Zr4TaC4 (space group I4/m, no. 87) | r²SCAN+SOC | density of states within about 0.2 eV of the Fermi level: 0.441 states/eV per atom
HfGe2BiO8 (space group I-4m2, no. 119), (100)-oriented surface, 6.8 Å film | HSEsol | density of states within about 0.2 eV of the Fermi level: 0.149 states/eV per atom
Y3PSb2 (space group I4/mmm, no. 139), (110)-oriented surface, 11.9 Å film | r²SCAN+SOC | density of states within about 0.2 eV of the Fermi level: 0.074 states/eV per atom
Hf4Mn (space group I4/m, no. 87) | MS-B86bl | density of states within about 0.2 eV of the Fermi level: 0.909 states/eV per atom
BaSr (space group P-3m1, no. 164), (10-10)-oriented surface, 11.0 Å film | r2SCAN (remark: doubtful) | density of states within about 0.2 eV of the Fermi level: 1.719 states/eV per atom
SrAu2Sn2 (space group P2_1/m, no. 11), (010)-oriented surface, 9.2 Å film | HSE06 | density of states within about 0.2 eV of the Fermi level: 0.414 states/eV per atom
Ta2AgAl3 (space group P6_3/mmc, no. 194), (10-10)-oriented surface, 9.0 Å film | HSE06 | density of states within about 0.2 eV of the Fermi level: 0.314 states/eV per atom
BaPtZn3 (space group I4mm), (100) surface, 8.8 Å film | r2SCAN (remark: doubtful: the cells may differ in a second way, such as a distortion that only some of them made, so their differences needn't come from the stated change) | density of states within about 0.2 eV of the Fermi level: 0.462 states/eV per atom
Nb2WMo (space group F-43m, no. 216), (110)-oriented surface, 4.5 Å film | MGGAC (remark: doubtful) | density of states within about 0.2 eV of the Fermi level: 0.858 states/eV per atom
TiVMoCo (space group P4mm, no. 99), (110)-oriented surface, 10.6 Å film | HSE06 | density of states within about 0.2 eV of the Fermi level: 0.502 states/eV per atom
La2BiTe (space group R-3m, no. 166), (11-20)-oriented surface, 6.9 Å film | PBEsol | density of states within about 0.2 eV of the Fermi level: 0.532 states/eV per atom
Zr2WVC4, (11-20)-oriented film, about 8 Å thick | optB88-vdW | density of states within about 0.2 eV of the Fermi level: 0.408 states/eV per atom
HfTaGe (space group I4/mmm, no. 139), (100)-oriented surface, 7.7 Å film | SOGGA | density of states within about 0.2 eV of the Fermi level: 0.998 states/eV per atom
PdPtGe (space group P4/nmm), (100) surface, 5.7 Å film | MS-B86bl (remark: doubtful) | density of states within about 0.2 eV of the Fermi level: 0.436 states/eV per atom
SrCu3Si2 (space group P63/mmc), (10-10) surface, 10.4 Å film | HISS | density of states within about 0.2 eV of the Fermi level: 0.243 states/eV per atom
TaRhCoZn (space group I-4m2), (100) surface, 6.0 Å film | r2SCAN | density of states within about 0.2 eV of the Fermi level: 0.928 states/eV per atom
CrRu5Al4 (space group P4/mmm) | AM05 | density of states within about 0.2 eV of the Fermi level: 0.757 states/eV per atom | spin polarisation near the Fermi level: 17.21 % | largest spin moment on one atom: 1.231 μB
VGa3 (space group I4/mmm, no. 139) | LDA | density of states within about 0.2 eV of the Fermi level: 0.262 states/eV per atom | mean Fermi velocity: 2.243 10⁵ m/s
HfNbIn (space group I4mm, no. 107), (110)-oriented surface, 22.6 Å film | PBEsol | density of states within about 0.2 eV of the Fermi level: 1.253 states/eV per atom
Rh2In3 (space group P-3m1, no. 164), (0001)-oriented surface, 5.5 Å film | HSE06 | density of states within about 0.2 eV of the Fermi level: 0.405 states/eV per atom
Nb4N5 (space group I4/m, no. 87), (100)-oriented surface, 6.8 Å film | r2SCAN | density of states within about 0.2 eV of the Fermi level: 0.282 states/eV per atom
Ca2Pt2Pd2P3 (space group I-4m2, no. 119), (100)-oriented surface, 8.2 Å film | vdW-DF3-opt2 | density of states within about 0.2 eV of the Fermi level: 0.495 states/eV per atom
Sc4IrCoNi2 (space group R-3m), (11-20) surface, 6.6 Å film | r2SCAN | density of states within about 0.2 eV of the Fermi level: 0.714 states/eV per atom
Ba3Ge4 (space group Immm, no. 71), (010)-oriented surface, 12.4 Å film | PBEsol | density of states within about 0.2 eV of the Fermi level: 0.536 states/eV per atom
Zr3TiTe8 (space group R-3m, no. 166), atomically thin sheet, 2 layers | LDA (remark: doubtful) | density of states within about 0.2 eV of the Fermi level: 0.276 states/eV per atom
SrIr2Si2 (space group I4/mmm, no. 139), (100)-oriented surface, 12.3 Å film | TASK | density of states within about 0.2 eV of the Fermi level: 0.417 states/eV per atom
Sr2Cu2Zn (space group Immm), (100) surface, 8.5 Å film | rMS-RPBEl | density of states within about 0.2 eV of the Fermi level: 0.626 states/eV per atom
Pt3Sn2 (space group Pnma, no. 62), (001)-oriented surface, 8.8 Å film | PBEsol (remark: doubtful) | density of states within about 0.2 eV of the Fermi level: 0.592 states/eV per atom
YZnSn2 (space group P4/nmm, no. 129), (100)-oriented surface, 8.6 Å film | HSEsol | density of states within about 0.2 eV of the Fermi level: 0.330 states/eV per atom
Pt2Au (space group I4/mmm), (110) surface, 5.9 Å film | HSE06 | density of states within about 0.2 eV of the Fermi level: 0.565 states/eV per atom
FePdNi4 (space group C2/m), (100) surface, 3.8 Å film | HSE06 | density of states within about 0.2 eV of the Fermi level: 0.287 states/eV per atom | spin polarisation near the Fermi level: -22.04 % | largest spin moment on one atom: 3.359 μB
Ba4CaAg (space group P4/mmm, no. 123) | r2SCAN | density of states within about 0.2 eV of the Fermi level: 1.227 states/eV per atom